Calculated properties

RuCp2 adsorbed on β-Si3N4(0001) with 6.0 Si-H and 6.0 NH per nm², coverage 0.67 per nm², intact by r2SCAN+rVV10 => shortest nonbonded H···H distance between adsorbate and surface 2.01 angstrom, largest adsorption-induced change in Ru-C bond length 0.015 angstrom